Simulation summary

Calculations on Ca2MgZn2 in Cmmm with r²SCAN yield an average Bader volume of Ca of 16.3 Å³, an average Bader volume of Mg of 30.8 Å³ and an average Bader volume of Zn of 32.0 Å³.
Calculations on IrNi6V in Amm2 with r²SCAN yield an avg. Bader charge (V) of 1.22 e, an avg. Bader charge (Ni) of -0.07 e and an avg. Bader charge (Ir) of -0.79 e.